First-principles data

ScZrPd₂ (P4/mmm, no. 123) by r2SCAN meta-GGA → electrons per atom (filled shells, Sc 3d) 1.7, band centre from the Fermi level (filled shells, Sc 3d) -2.45 eV, electrons per atom (filled shells, Zr 4d) 2.9, band centre from the Fermi level (filled shells, Zr 4d) -2.49 eV, electrons per atom (filled shells, Pd 4d) 9.2, band centre from the Fermi level (filled shells, Pd 4d) -3.80 eV
YRu₂Ga₃ (Cmcm, no. 63) by r2SCAN meta-GGA → electrons per atom (filled shells, Ga 4p) 2.1, band centre from the Fermi level (filled shells, Ga 4p) -3.27 eV
YW₂MoO₈ (P2/c, no. 13) by r2SCAN+U → electrons per atom (filled shells, O 2p) 4.9, band centre from the valence band top (filled shells, O 2p) -4.51 eV
La2RhZn3 (Pmm2) by r2SCAN meta-GGA → electrons per atom (filled shells, La 5d) 2.5, band centre from the Fermi level (filled shells, La 5d) -2.04 eV, electrons per atom (filled shells, La 4f) 0.2, band centre from the Fermi level (filled shells, La 4f) -1.46 eV, electrons per atom (filled shells, Rh 4d) 8.5, band centre from the Fermi level (filled shells, Rh 4d) -2.19 eV
Rh₂ZrGe (Cmcm, no. 63) by r2SCAN meta-GGA → electrons per atom (filled shells, Rh 4d) 8.3, band centre from the Fermi level (filled shells, Rh 4d) -2.62 eV, electrons per atom (filled shells, Zr 4d) 2.9, band centre from the Fermi level (filled shells, Zr 4d) -2.53 eV, electrons per atom (filled shells, Ge 4s) 1.4, band centre from the Fermi level (filled shells, Ge 4s) -9.54 eV
LiAg2Bi3Se6 (C2/m) by r2SCAN+rVV10 → electrons per atom (filled shells, Ag 4d) 9.9, band centre from the valence band top (filled shells, Ag 4d) -3.64 eV, electrons per atom (filled shells, Bi 6s) 2.0, band centre from the valence band top (filled shells, Bi 6s) -10.63 eV, electrons per atom (filled shells, Bi 6p) 2.3, electrons per atom (filled shells, Se 4p) 4.7
CsGdS2 (P63/mmc) by r2SCAN+rVV10 → electrons per atom (filled shells, Cs 5p) 5.9, band centre from the valence band top (filled shells, Cs 5p) -7.85 eV, electrons per atom (filled shells, Gd 5d) 1.8, electrons per atom (filled shells, Gd 4f) 7.1, band centre from the valence band top (filled shells, Gd 4f) -3.70 eV, electrons per atom (filled shells, S 3p) 4.9
FeVAsO₆ (P4₂nm, no. 102) by r2SCAN+U → electrons per atom (filled shells, Fe 3d) 5.6, band centre from the valence band top (filled shells, Fe 3d) -5.93 eV, electrons per atom (filled shells, V 3d) 2.9, band centre from the valence band top (filled shells, V 3d) -2.93 eV, electrons per atom (filled shells, As 4s) 0.6, band centre from the valence band top (filled shells, As 4s) -10.14 eV
C₂₂H₂₄N₆O₁₂Zn₂ (P-1, no. 2) by r2SCAN+rVV10 → electrons per atom (filled shells, C 2p) 2.6, band centre from the valence band top (filled shells, C 2p) -4.70 eV, electrons per atom (filled shells, O 2p) 4.9, band centre from the valence band top (filled shells, O 2p) -3.02 eV
Ca₃Pd₇As₄ (C2/m, no. 12) by r2SCAN meta-GGA → electrons per atom (filled shells, Pd 4d) 9.3, band centre from the Fermi level (filled shells, Pd 4d) -3.18 eV, electrons per atom (filled shells, As 4s) 1.7, band centre from the Fermi level (filled shells, As 4s) -11.70 eV, electrons per atom (filled shells, As 4p) 3.9, band centre from the Fermi level (filled shells, As 4p) -3.84 eV
MnNi₄Pd (F-43m, no. 216) by r2SCAN meta-GGA → electrons per atom (filled shells, Mn 3d) 5.5, band centre from the Fermi level (filled shells, Mn 3d) -2.79 eV, electrons per atom (filled shells, Ni 3d) 8.8, band centre from the Fermi level (filled shells, Ni 3d) -2.01 eV, electrons per atom (filled shells, Pd 4d) 9.4, band centre from the Fermi level (filled shells, Pd 4d) -2.99 eV
ZrIrPdCu (Pmmm, no. 47) by r2SCAN meta-GGA → electrons per atom (filled shells, Zr 4d) 3.0, band centre from the Fermi level (filled shells, Zr 4d) -3.93 eV, electrons per atom (filled shells, Ir 5d) 8.1, band centre from the Fermi level (filled shells, Ir 5d) -3.37 eV, electrons per atom (filled shells, Pd 4d) 9.2, band centre from the Fermi level (filled shells, Pd 4d) -4.18 eV
Ta4NiGa (I422) by r2SCAN meta-GGA → electrons per atom (filled shells, Ga 4p) 2.7, band centre from the Fermi level (filled shells, Ga 4p) -3.28 eV
ScBi (P63/mmc) by r2SCAN+rVV10 → electrons per atom (filled shells, Sc 3d) 1.7, band centre from the Fermi level (filled shells, Sc 3d) -2.01 eV, electrons per atom (filled shells, Bi 6s) 1.7, band centre from the Fermi level (filled shells, Bi 6s) -10.94 eV, electrons per atom (filled shells, Bi 6p) 4.0, band centre from the Fermi level (filled shells, Bi 6p) -2.46 eV
Cs₂AgPdO₄ (Amm2, no. 38) by r2SCAN meta-GGA → electrons per atom (filled shells, Cs 5p) 5.9, band centre from the valence band top (filled shells, Cs 5p) -7.77 eV, electrons per atom (filled shells, Ag 4d) 9.0, band centre from the valence band top (filled shells, Ag 4d) -4.91 eV, electrons per atom (filled shells, Pd 4d) 8.2, band centre from the valence band top (filled shells, Pd 4d) -2.73 eV
Sr₂MnPt₄Sb₃ (P-4m2, no. 115) by r2SCAN meta-GGA → electrons per atom (filled shells, Mn 3d) 5.4, band centre from the Fermi level (filled shells, Mn 3d) -3.52 eV, electrons per atom (filled shells, Pt 5d) 9.2, band centre from the Fermi level (filled shells, Pt 5d) -3.58 eV, electrons per atom (filled shells, Sb 5s) 1.7, band centre from the Fermi level (filled shells, Sb 5s) -10.25 eV
LaPt₂Au₃ (Imm2, no. 44) by r2SCAN meta-GGA → electrons per atom (filled shells, Au 5d) 9.6, band centre from the Fermi level (filled shells, Au 5d) -4.52 eV
Y₄Ir₃Ga (Pmm2, no. 25) by r2SCAN meta-GGA → electrons per atom (filled shells, Ga 4p) 2.3, band centre from the Fermi level (filled shells, Ga 4p) -2.39 eV
YCoRh₂C (P4/mmm, no. 123) by r2SCAN meta-GGA → electrons per atom (filled shells, C 2p) 3.3, band centre from the Fermi level (filled shells, C 2p) -5.72 eV
Lu₅Y₁₁O₂₄ (P1, no. 1) by r2SCAN meta-GGA → electrons per atom (filled shells, O 2p) 4.9, band centre from the valence band top (filled shells, O 2p) -1.65 eV
SrPb₅S₆ (C2/m, no. 12) by r2SCAN+rVV10 → electrons per atom (filled shells, Pb 6s) 1.9, band centre from the valence band top (filled shells, Pb 6s) -7.09 eV, electrons per atom (filled shells, Pb 6p) 1.5, electrons per atom (filled shells, S 3p) 4.8, band centre from the valence band top (filled shells, S 3p) -2.34 eV
VPd₅Pt₂ (Pbam, no. 55) by r2SCAN meta-GGA → electrons per atom (filled shells, V 3d) 3.6, band centre from the Fermi level (filled shells, V 3d) -2.27 eV, electrons per atom (filled shells, Pd 4d) 9.3, band centre from the Fermi level (filled shells, Pd 4d) -2.91 eV, electrons per atom (filled shells, Pt 5d) 9.0, band centre from the Fermi level (filled shells, Pt 5d) -3.31 eV
BaPdCl₆ (C2/c, no. 15) by r2SCAN+rVV10 → electrons per atom (filled shells, Ba 5p) 6.0, band centre from the valence band top (filled shells, Ba 5p) -10.69 eV, electrons per atom (filled shells, Pd 4d) 8.2, band centre from the valence band top (filled shells, Pd 4d) -3.47 eV, electrons per atom (filled shells, Cl 3p) 5.4, band centre from the valence band top (filled shells, Cl 3p) -1.59 eV
C₁₆H₁₆CaO₅S (Cmc2₁, no. 36) by r2SCAN+rVV10 → electrons per atom (filled shells, S 3p) 2.7, band centre from the valence band top (filled shells, S 3p) -4.11 eV